Crystal  System  Theory  Remark  Result
gaseous TeBr4  name: tellurium tetrabromide  G0W0@ωB97X-D3(BJ)//ωB97X-D3(BJ)  -  binding energy of occupied level 1, counted from the highest, with levels of like energy grouped 9.6 eV
OH-terminated α-cristobalite SiO$_2$(101) with 4.9 single Si-OH groups per nm²  band of the Si-O stretch of O bonded to Mg and Si (the higher in wavenumber of 2 such; one mode per cell) at the reacting site before the step Mg-O-H* + HfCl4 → Mg-O-HfCl3* + HCl (earlier: MgCp2 binds at O-H and loses Cp as CpH, then H2O replaces the grafted group's Cp with OH, releasing CpH), 1.6 nm² cell  PBEsol  other bonds also changed, which the equation doesn't show  bond length averaged over the stretching bonds 1.582 Å